Calculated properties

Q: What does PBEsol give for ordered In0.5Ga0.5N (space group No. 8)?
A: The harmonic mean of the directional hole effective masses is 0.171 m_0.

Q: What does PBEsol give for Co7Sn4 (space group P-6m2)?
A: The total magnetic moment per atom is 0.45 μB/atom.